First-principles data

HSE06 gives a manganese dopant on a titanium site in tetragonal PbTiO$_3$ [#99] a minimum Mn–O interatomic distance in charge state 0 of 1.72 Å, a Mn off-site displacement, q = 0 of 0.15 Å, a minimum Mn–O interatomic distance in charge state -1 of 1.95 Å, a Mn off-site displacement, q = -1 of 0.04 Å, a minimum Mn–O interatomic distance in charge state -2 of 2.01 Å and a Mn off-site displacement, q = -2 of 0.17 Å.
DD-RSH-CAM gives a manganese dopant on a hafnium site in HfZrO$_4$ [#2] (alloy with ordered site occupancies) a minimum Mn–O interatomic distance in charge state +3 of 1.80 Å, a Mn off-site displacement, q = +3 of 0.43 Å, a minimum Mn–O interatomic distance in charge state +1 of 1.84 Å, a Mn off-site displacement, q = +1 of 0.29 Å, a minimum Mn–O interatomic distance in charge state 0 of 1.84 Å and a Mn off-site displacement, q = 0 of 0.30 Å.
DD-RSH-CAM predicts that manganese at an interstitial site in MgAl$_2$O$_4$ spinel has a minimum Mn–O interatomic distance in charge state +5 of 1.88 Å, a minimum Mn–O interatomic distance in charge state +4 of 1.89 Å, a minimum Mn–O interatomic distance in charge state +3 of 1.89 Å, a minimum Mn–O interatomic distance in charge state +2 of 1.92 Å, a minimum Mn–O interatomic distance in charge state +1 of 1.94 Å and a minimum Mn–O interatomic distance in charge state -1 of 1.96 Å.
DD-RSH-CAM predicts that a manganese dopant on a titanium site in tetragonal BaTiO$_3$ (remark: the perfect host is probably unstable at 0 K) has a minimum Mn–O interatomic distance in charge state -2 of 2.14 Å, a Mn off-site displacement, q = -2 of 0.06 Å, a minimum Mn–O interatomic distance in charge state -3 of 2.15 Å and a Mn off-site displacement, q = -3 of 0.06 Å.